Computed values

[DFT-r2SCAN] Sn2Nb2O7 (C2/m): density ρ = 5.66 g/cc, signed distance to the hull of all other phases (positive above) = 100 meV per atom, E_coh = 5.84 eV per atom
[DFT-r2SCAN] GaHf3 (No. 221): formation enthalpy = -0.26 eV per atom
[r2SCAN+rVV10 with HSE06 band edges] lead sesquioxide (10-1) (P21/c)/zinc gallate (110) (Fd-3m) interface: hole barrier from Pb2O3 into ZnGa2O4 = 0.947 eV, electron barrier from ZnGa2O4 into Pb2O3 = -1.48 eV
[r2SCAN+rVV10] Y4C5(100) (Pbam) grown on potassium hydride (110) (Fm-3m) (remark: this method failed a lab check: work of separation): W_sep = 1.03 J/m^2
[r2SCAN+rVV10] yttrium scandate (100) (Pnma) grown on gallium nitride (110) (F-43m): W_sep = 2.18 J/m^2, minimum atom–atom distance between film and substrate = 1.85 Å, dipole potential step across the interface = -1.07 eV
[r2SCAN+rVV10] titanium(10-11) (P63/mmc) grown on lithium oxide (111) (Fm-3m): minimum atom–atom distance between film and substrate = 1.91 Å, dipole potential step across the interface = 3.27 eV
[r2SCAN+rVV10] P6/mmm VB2(10-12) on Pm-3m RuAl(100): W_sep = 6.57 J/m^2, minimum atom–atom distance between film and substrate = 2.16 Å, contact potential V_c = -0.768 eV
[DFT-r2SCAN] CDyFeRuSi (No. 38) (remark: 4f moments left out): magnetic moment per atom = 0.00 Bohr magnetons per atom
[r2SCAN+rVV10] diyttrium carbide (0001) (R-3m) grown on Nb3Te4(11-20) (P63/m): W_sep = 1.77 J/m^2, minimum atom–atom distance between film and substrate = 2.96 Å, contact potential V_c = -0.510 eV
[r2SCAN+rVV10] calcium sulfide (100) (Fm-3m) grown on rubidium selenide (111) (Fm-3m): W_sep = 0.205 J/m^2, minimum atom–atom distance between film and substrate = 3.23 Å, dipole potential step across the interface = 0.876 eV
[r2SCAN+rVV10] Co2FeAl(100) (Fm-3m) grown on magnesium hydride (100) (P42/mnm): minimum atom–atom distance between film and substrate = 1.56 Å, dipole potential step across the interface = 0.00739 eV
[HSE06+SOC] Zn0.4375Cd0.5625Se/CdS0.875Te0.125 on Zn0.4375Cd0.5625Se(001): electron barrier from Zn0.4375Cd0.5625Se into CdS0.875Te0.125 = -0.147 eV, hole barrier from Zn0.4375Cd0.5625Se into CdS0.875Te0.125 = 0.0938 eV, calculated E_g(Zn0.4375Cd0.5625Se) = 1.69 eV, calculated E_g(CdS0.875Te0.125) = 1.64 eV